Computed values

With r2SCAN+rVV10, we obtain for a surface Ru atom (bonded to 9 Ru, and to Cl of the adsorbate; level with the adsorbate-free surface's top heavy atom; one of 3 alike) beside reacted AlMeCl2 (split into CH3AlCl (on Ru) and Cl (on Ru)) on bare (0001)-oriented ruthenium surface (coverage 0.99 per nm²) (remark: other products may be lower) a minimum Ru–Ru bond length of 2.59 Å, a maximum Ru–Ru bond length of 2.75 Å and a length of the Ru-Cl bond to the adsorbed species of 2.49 Å.